Simulation summary

Q: What does PBEsol ΔSCF on r²SCAN+rVV10 geometries give for a B atom (in B2H5; bonded to 3 H and B, and to 3 Cu of the surface) of the adsorbed product of the step B2H6 → H* + B2H5* (B2H6 dissociates at its B-H bond) on clean Cu(111) (adsorbate coverage of 1.14 per nm²) (remark: its lab check passed, but had no case like this; the product may have lower forms)?
A: The B 1s core-level binding energy (CLBE, Fermi-level reference, aligned to one measured peak) is 189.85 eV.

Q: What does HSE06 ΔSCF on r²SCAN+rVV10 geometries give for a B atom (bonded to 3 Cl, and to O of the surface) of intact adsorbed BCl3 on hydroxyl-covered wurtzite-type ZnO(0001) bearing 5.6 bridge-bonded OH groups per square nanometer (adsorbate coverage of 0.92 per nm²) (remark: its lab check passed, but had no case like this; the slab has an unscreened polarization field; the slab's own field lowers the top's lines by roughly 0.2 eV against the substrate's; at best metastable, as a reacted form is lower; a bond of the surface opens)?
A: The B 1s binding energy (referenced to the vacuum level of the adsorbate-free surface, calibrated to one measured line) is 195.33 eV.

Q: What does PBEsol ΔSCF on r²SCAN+rVV10 geometries give for a B atom (in BCl2; bonded to 2 Cl, and to C of the surface) of reacted BCl3 (split into CH3BCl2 (with CH3 from the slab, with no bond to the surface) and Cl (on Si)) on amorphous SiO2 with 2.1 OSiMe3 and 2.1 OH per nm² (coverage 0.69 per nm²) (remark: its lab check passed, but had no case like this; one small patch, and a learned potential made the glass; the surface is metastable, as it has a lower form; other products may be lower)?
A: The B 1s binding energy (referenced to the vacuum level of the adsorbate-free surface, calibrated to one measured line) is 197.50 eV.